* adsorbed Fe monomer at a type-B step (triangular microfacet) on Au(111): RPBE (remark: the same calculation in r2SCAN+rVV10 missed its lab check on barriers) hopping barrier on the upper terrace 0.046 eV, hopping barrier along the step's foot 0.329 eV, barrier for descending the step by a hop, from its upper edge 0.459 eV, Ehrlich-Schwoebel barrier by a hop (descent saddle less terrace saddle) 0.327 eV, barrier for descending the step by exchange, from its upper edge 0.033 eV, Ehrlich-Schwoebel barrier by exchange (descent saddle less terrace saddle) -0.099 eV
* InP(110) at zero adsorbate coverage, etch step PF3(g) → F (on 1 In) + PF2 (on 1 P) (PF3 breaking its P-F bond), 1.47 nm² cell: ωB97M-V//r2SCAN+rVV10 (remark: not checked against measurements; the saddle may be that of another motion) activation barrier (from the adsorbed state) 0.60 eV, transition-state energy (relative to the separated reactants) 0.19 eV, reverse barrier 0.28 eV, overall barrier (largest rise from any state to a later one) 0.60 eV
* Si–Ge bond scission in Si(OH)3-GeH3, a molecular model of SiGe, via acidic hydrolysis with H3O⁺ in water, 3 further explicit waters, etchant at 1 mol/L, associative path: ωB97M-V/C-PCM//B3LYP-D4 (remark: this method missed its lab check; probably too high, as the hydronium must stay beside the bond) Gibbs energy of the reactant complex relative to the separated reactants (25 °C) 25.6 kJ/mol, Gibbs energy of the first transition state relative to the separated reactants (Si-O forms, 25 °C) 87.7 kJ/mol, Gibbs energy of the first intermediate relative to the separated reactants (adduct, 25 °C) 88.6 kJ/mol, Gibbs energy of the second transition state relative to the separated reactants (Si-Ge breaks and H transfer, 25 °C) 141.5 kJ/mol, Gibbs energy of the second intermediate relative to the separated reactants (with the bond broken and a new group on the center, 25 °C) 126.6 kJ/mol, Gibbs energy of the product complex relative to the separated reactants (25 °C) -41.6 kJ/mol
* wurtzite AlN (P63mc), complex formed by substitutional Sc on the Al site and substitutional Hf on the Al site (Sc_Al–Hf_Al), charge 0, spin 1/2, about C1 symmetry, nucleus: Al with 4 N at 1.88 to 1.89 Å, 5.32 Å from the atom with the most spin: r2SCAN on HSE06 geometries quadrupole coupling eQVzz/h of ²⁷Al 1.77 MHz, net spin on the atom (in its Voronoi cell) 0.006 electrons
* magnesium interstitial in amorphous Zn2SiO4, charge +2, Fermi level at mid-gap, mean over cells' lowest sites: HSE06 on r2SCAN geometries (remark: not checked against measurements; a learned potential made the glass) solution energy (against a free Mg atom) -5.99 eV
* amorphous SiO2 with 4.1 F per nm², ligand transfer F* + HI → I* + HF, which hands I to a top Si atom (originally bonded to 3 O and 1 F), 1.45 nm² cell: ωB97M-V//r2SCAN+rVV10 with a CCSD(T) cluster correction (remark: r2SCAN+rVV10 missed its lab check on barriers; one patch of a glass that a learned potential made; the surface is metastable, as it has a lower form) activation barrier (from the adsorbed state) 2.29 eV, transition-state energy (relative to the separated reactants) 1.98 eV, reverse barrier (from the adsorbed products) 1.30 eV, overall barrier (largest rise from any state to a later one, desorption included) 2.29 eV
* clean Ru(0001), band of the umbrella of CH3 bonded to C (2 modes per cell) at the reacting site after the step ZnEt2 → ZnEt* + Et*, 1.0 nm² cell: PBEsol (remark: such values missed their lab check in r2SCAN+rVV10; the product may have lower forms) harmonic wavenumber (intensity-weighted mean) 1334 cm-1
* cubic Mg3CdTe4 (P-43m), P in an interstitial position (P_i), an ordered alloy: DD-RSH-CAM (remark: a lower state may be missing; a charge may not be stable; this method missed its lab check on levels) emission width at 300 K (electron capture at charge 0) 0.34 eV
* m-ZrO2, Ta in an interstitial position (Ta_i), in the lowest form on its migration path: HSE06 (remark: a rival form or path lies close; not checked against measurements) relaxation volume (charge +2, Fermi level at the valence band top) 15.6 Å³, relaxation volume (charge +2, Fermi level at the conduction band bottom) 14.5 Å³
* Cl on the Ni sublattice at the coincidence-matched interface of Si-terminated NiSi2(111) and N-terminated TiN(111), one solute atom per 0.88 nm², matched at 7:12 surface cells, rotated by 10.9°, TiN strained by -2.8% and -2.8%: r²SCAN (remark: not checked against measurements; an idealized interface, with no sites tried inside the TiN; the fracture surfaces are metastable; the conductor would break within itself first) free-surface segregation energy from a substitutional site in bulk NiSi2 (negative if bound) (solute on the NiSi2 fracture surface) -6.60 eV
* amorphous indium-zinc oxide (1:2 In:Zn), O atom (bonded to 2 In and 2 Zn; 3.25 Å from the defect) at interstitial H (charge +1; as a hydroxyl; nearest metals Zn at 2.3 Å, In at 2.5 Å, In at 2.6 Å, In at 2.8 Å and In at 2.9 Å): HSE06 on r2SCAN geometries (remark: such values missed their lab check; a learned potential made the glass) quadrupole coupling C_Q of ¹⁷O 0.99 MHz
* clean W(110), surface W atom (bonded to 10 W, and to Mg of the adsorbate; 0.1 Å below the adsorbate-free surface's top heavy atom; one of 2 alike) beside intact adsorbed MgCp2, coverage 0.88 per nm²: RPBE ΔSCF on r2SCAN+rVV10 geometries (remark: its lab check passed, but had no case like this; partly dissociated, with a bond stretched by over 18%) core-level W 4f7/2 binding energy (from the Fermi level, calibrated to one measured line) 30.90 eV, core-level W 4f7/2 binding-energy shift (relative to the substrate's own line) -0.49 eV
* ferroelectric orthorhombic HfO2, substitutional W on the Hf site (W_Hf), charge -2, spin 1, about C1 symmetry, nucleus: W with 6 O at 2.09 to 2.32 Å and 1 Hf at 2.88 Å, part of the defect and with the most spin: HSE06 (remark: this charge is never the stable one; the electron may be partly the host's own) net spin on the atom (in its Voronoi cell) 1.566 electrons, net s spin on the atom (in its PAW sphere) 0.086 electrons, net p spin on the atom (in its PAW sphere) 0.003 electrons, net d spin on the atom (in its PAW sphere) 1.429 electrons
* 4H-SiC (P63mc), complex formed by substitutional F on the C site and substitutional Be on the Si site (F_C–Be_Si), 4H polytype, charge 0, spin 1/2, on the hexagonal site of Si and the quasi-cubic site of C, about C1 symmetry, nucleus: Si with 3 C at 1.83 to 1.85 Å and 1 F at 1.85 Å, 3.45 Å from the atom with the most spin: DD-PBE0 on HSE06 geometries (remark: this charge is never the stable one) net spin on the atom (in its Voronoi cell) 0.039 electrons
* breaking of the Si-N bond of Si(SiH3)2(NH2)-NHSiH3 by OH⁻ in water (silicon-rich nitride cluster model), 3 further explicit waters, etchant at 1 mol/L, associative path: r2SCAN-D4/SMD//B3LYP-D4 (remark: this method missed its lab check; in ωB97M-V/SMD it lies below a neighboring minimum, so is no barrier from that side) Gibbs energy of the fourth transition state relative to the separated reactants (H transfer, 25 °C) 27.1 kJ/mol
* H/Ge(111) (1 ML, on-top sites), ordered monolayer of the alkene C8H8 (Ge-H* + R-CH=CH2 → Ge-CH2CH2R*, R = phenyl): r2SCAN+rVV10 on rev-vdW-DF2 geometries (remark: this kind of calculation missed its lab check) packing density with the lowest energy per molecule (out of 3.61 and 4.81) 3.61 molecules/nm²